Calculated properties

A neutral Rh vacancy (next to 2 Ir and 10 Rh) in IrRh7 [Fm-3m] (32-atom cell, Rh-rich) was studied in MACE-MPA-0 (machine-learned potential), where its formation energy equals 1.9 eV.

A neutral Ir-on-La antisite in La2IrAu3Al4 [P-4m2] (30-atom cell, from the pure elements) was studied in PET-MAD-S 1.6 (machine-learned potential), where its formation energy equals 4.2 eV.

Within HSE06, neutral S_Cd in CdZn₃S₂Se₂ [Pm, no. 6] (32-atom simulation cell, with respect to the elemental phases) is found to have a formation energy of 3.8 eV.

Within r²SCAN, neutral V_Si in CuGaSiSe₄ [I4̄, no. 82] (35-atom simulation cell, with respect to the elemental phases) is found to have a formation energy of 2.7 eV.

A neutral Rh vacancy (site 2 of 3) in W3Rh5 [Amm2] (32-atom cell, W-rich) was studied in HSE06 (remark: doubtful: it includes the strain energy of another functional's geometry), where its formation energy equals 2.9 eV.

Within HSE06, neutral V_Rh in YRhAl₅ [P4/mmm, no. 123] (56-atom simulation cell, with respect to the elemental phases) (remark: doubtful: it includes the strain energy of another functional's geometry) is found to have a formation energy of 4.5 eV.

Within r²SCAN, a neutral Hf-on-Fe antisite in Hf2V3Fe [R-3m] (24-atom cell, from the pure elements) is found to have a formation energy of 1.8 eV.

Neutral Cu_Mg in Mg₃Y₃Au₂Cu [P31m, no. 157] (27-atom simulation cell, with respect to the elemental phases) was studied in SOGGA11 (remark: doubtful: it includes the strain energy of another functional's geometry), where its formation energy equals 0.1 eV.

Within HSE06, a neutral Hf-on-Pt antisite (next to 12 Pt) in HfPt7 [C2/m] (32-atom cell, Pt-rich) (remark: doubtful: it includes the strain energy of another functional's geometry) is found to have a formation energy of 1.1 eV.

Neutral V_Hg (site 3 of 3) in ordered Hg₀.₃₇₅Zn₀.₆₂₅S [Pm, no. 6] (32-atom simulation cell, with respect to the elemental phases) was studied in r2SCAN+rVV10, where its formation energy equals 2.7 eV.

Within PBEsol, a neutral Sn vacancy in Ag2SnGeTe4 [Fmm2] (32-atom cell, from the pure elements) (remark: doubtful) is found to have a formation energy of 0.8 eV.

Within HSE06, a neutral S interstitial in Sc6S5 [C2/m] (33-atom cell, S-rich) (remark: doubtful: it includes the strain energy of another functional's geometry) is found to have a formation energy of -3.7 eV.

Neutral V_Sn (next to 6 Te) in Pb₄Sn₂S₃Te₃ [P3m1, no. 156] (48-atom simulation cell, with respect to the elemental phases) was studied in r²SCAN (remark: doubtful), where its formation energy equals 0.9 eV.

Within PBEsol, neutral Oᵢ in TiTa₅W₆ [C2/m, no. 12] (24-atom simulation cell, with respect to the elemental phases) is found to have a formation energy of -2.6 eV.

Neutral Al_La in La₂Au₃GaAl₄ [P4̄m2, no. 115] (30-atom simulation cell, with respect to the elemental phases) was studied in PBEsol, where its formation energy equals 3.5 eV.

Within r2SCAN+SOC, neutral Ga_Ir in Ti₃Ir₂CuGaAl₂ [Amm2, no. 38] (27-atom simulation cell, with respect to the elemental phases) is found to have a formation energy of 1.6 eV.